DFT results

HfZr2Bi3 (space group Cmcm, No. 63) | r²SCAN+rVV10 | electronic density of states at the Fermi level N(EF) 0.54 per eV per atom
SrCu5 (space group F-43m, No. 216) | DFT (r2SCAN) | average Bader volume per Sr atom 15.8 Å^3 | average Bader volume per Cu atom 15.2 Å^3
La2NiGa10 (space group I4/mmm) | DFT (r2SCAN) | absorption cross section per unit volume of a small sphere in water from 400 to 700 nm 11 μm²/μm³ | absorption cross section per unit volume of a small sphere in water from 700 to 1350 nm 3.9 μm²/μm³
C5H9N9 (space group P21/m, No. 11) | r²SCAN+rVV10 | density-of-states mass of conduction electrons 3.0 m₀ | CB effective density of states at room temperature 1.3e+20 per cm³ | ΔE to next CB 0.00 eV | hole mass 3.5 m₀ | hole DOS mass mdh 4.1 m₀ | effective DOS Nv (T = 300 K) 2.1e+20 per cm³
Pu2RhCu3 (space group R-3m, No. 166) | DFT (r2SCAN) | E_f -0.28 eV/atom
Tb6FeSb2 (space group P-62m, No. 189) | r²SCAN+rVV10 | total moment (4f moments not included) 0.50 μB per formula unit | magnetization μ₀M without 4f moments 0.024 T | P(EF) in % without 4f magnetic moments -27
LaNiPtSb2 (space group P4/nmm, No. 129) | DFT (r2SCAN) | E_f -0.86 eV/atom
RbInHfCl6 (space group P-31c) | r²SCAN+rVV10 | average Bader volume per Rb atom 29.7 Å^3 | average Bader volume per In atom 32.8 Å^3 | average Bader volume per Hf atom 11.5 Å^3 | average Bader volume per Cl atom 33.3 Å^3
YBiTe3 (space group R3m) | r²SCAN+rVV10 shifted to the HSE06 gap | refractive index in the long-wavelength limit 3.72 | high-frequency relative permittivity 13.8 | optical constant n at 589 nm 4.68 | zero-frequency electronic birefringence Δn(0) 0.156 | birefringence (λ = 589 nm) 0.248 | direct absorption edge (α = 1 μm⁻¹) 1.41 eV
C16H12FNO2S (space group P-1) | r²SCAN+rVV10 | mh* (18° from b*) 13 m₀
C23H29O4P (space group P1, No. 1) | r²SCAN+rVV10 shifted to the HSE06 gap | refractive index in the long-wavelength limit 1.66 | high-frequency relative permittivity 2.74 | optical constant n at 589 nm 1.69 | zero-frequency electronic birefringence Δn(0) 0.128 | birefringence (λ = 589 nm) 0.143 | Abbe coefficient 32
Lu3Ir2Ge3 (space group Cmcm, No. 63) | DFT (r2SCAN) | average QTAIM charge of Lu 1.67 e | average QTAIM charge of Ir -1.63 e | average QTAIM charge of Ge -0.59 e
Cr4Mn (space group I4/m, No. 87) | DFT (r2SCAN) | plasma energy ħω_p 2.45 eV | Fermi-surface rms average of vF 2.27 ×10⁵ m/s | ρ·λ 20.6 ×10⁻¹⁶ Ω m² | minimum plasma frequency 2.42 eV | maximum plasma energy ħω_p 2.51 eV | resistivity–mean free path product along the best axis 20.3 ×10⁻¹⁶ Ω m²
Rb4Pa3NpO12 (space group Im-3m, No. 229) | DFT (r2SCAN) | largest local spin moment inside an integration sphere 1.83 μ_B
Fr4AuBr3 (space group Cmmm) | r²SCAN+rVV10 | average electron effective mass 0.61 m₀
Sc2W4Si5 (space group Ibam, No. 72) | DFT (r2SCAN) | EFG Vzz (Sc) -1.25 ×10²¹ V/m² | electric field gradient asymmetry η at the scandium nucleus 0.77 | magnitude of e²qQ/h at the Sc site 6.67 MHz | highest-frequency Sc NQR line 1.34 MHz